First-principles data

| Compound | Space group | System | Method | Remark | Result |
|---|---|---|---|---|---|
| Zn6S5Te | Cm | uniaxial strain ∥ [010]: +1% | Stillinger-Weber (force field) | - | minimum optical phonon frequency ω_min at the Γ point (imaginary modes negative) 72.22 cm^-1 |
| ScRhAu2 | P4/mmm | - | PET-MAD-S 1.6 (machine-learned potential) | - | minimum optical phonon frequency ω_min at the Γ point (imaginary modes negative) 90.84 cm^-1 |
| RbY2InS4 | P-6m2 | ε_biax = +2% in the (11-20) plane | DFT (PBEsol) | - | minimum optical phonon frequency ω_min at the Γ point (imaginary modes negative) 36.81 cm^-1; average electronic part of the relative permittivity 6.418; long-wavelength index of refraction (isotropic average) 2.533 |
| In7P2As3Sb2 | R3m | -2.25% uniaxial strain along [1-100] | DFT (PBEsol) | - | minimum optical phonon frequency ω_min at the Γ point (imaginary modes negative) 21.32 cm^-1 |
| Zn3CdGa2P2N8 | P1 | - | r2SCAN meta-GGA | - | minimum optical phonon frequency ω_min at the Γ point (imaginary modes negative) 106.3 cm^-1 |
| LuAP | Imma | - | PET-OMAD-S (machine-learned potential) | - | minimum optical phonon frequency ω_min at the Γ point (imaginary modes negative) 96.97 cm^-1 |
| Ba3STe2 | I4/mmm | - | DFT (PBEsol) | - | minimum optical phonon frequency ω_min at the Γ point (imaginary modes negative) 36.46 cm^-1; average electronic part of the relative permittivity 5.933; long-wavelength index of refraction (isotropic average) 2.436 |
| zircon-type lutetium phosphate | I4_1/amd | P = 16 GPa | DFT (PBEsol) | - | minimum optical phonon frequency ω_min at the Γ point (imaginary modes negative) -49.18 cm^-1 |
| scandium aluminate | P2_1/m | ε_biax = +3% in the (100) plane | r2SCAN meta-GGA | - | minimum optical phonon frequency ω_min at the Γ point (imaginary modes negative) 127.2 cm^-1; average electronic part of the relative permittivity 3.342; long-wavelength index of refraction (isotropic average) 1.828 |
| Mo3S3Se2Te | P3m1 | +0.8% uniaxial strain along [1-100] | rVV10 | - | minimum optical phonon frequency ω_min at the Γ point (imaginary modes negative) 19.94 cm^-1 |
| RbSrSbCl6 | P312 | using the RbCaSbCl6 cell parameters | PET-OMAD-S+D3(BJ) (machine-learned potential) | doubtful: it relaxed to a cell whose proportions differ from the given one's by over 8% | minimum optical phonon frequency ω_min at the Γ point (imaginary modes negative) -36.32 cm^-1 |
| ZrMoS4 | Pmmn | uniaxial strain ∥ [100]: +3.6% | rVV10 | - | minimum optical phonon frequency ω_min at the Γ point (imaginary modes negative) 24.34 cm^-1 |